Calculated properties

Formula & Symmetry & Functional & d_avg (Fe site to first-shell neighbours) [angstrom] \\
\hline
Na2Fe3P2Cl2 & C2/c & DFT (PBEsol) & 2.387 \\
FeO & C2/m & DFT (PBE) & 2.063 \\